{"compound": "tetragonal KLaSn2O6", "space_group": "P4/mmm", "method": "BLYP", "remark": "doubtful", "directionally averaged hole effective mass (harmonic mean) [m_e]": 2.157}
{"compound": "orthorhombic Zn8SSe2Te5", "space_group": "Pmm2", "method": "AM05", "directionally averaged hole effective mass (harmonic mean) [m_e]": 0.254}
{"compound": "rhombohedral H6SeSBr2", "space_group": "R3m", "system": "+1% (0001) biaxial strain, out-of-plane dimension fixed", "method": "rev-vdW-DF2", "remark": "doubtful", "directionally averaged hole effective mass (harmonic mean) [m_e]": 0.821}
{"compound": "orthorhombic Pb2Mg6Se4Te3S", "space_group": "Fmm2", "system": "biaxial ε∥ = -2%, (001) plane", "method": "r2SCAN", "remark": "doubtful", "directionally averaged hole effective mass (harmonic mean) [m_e]": 1.951}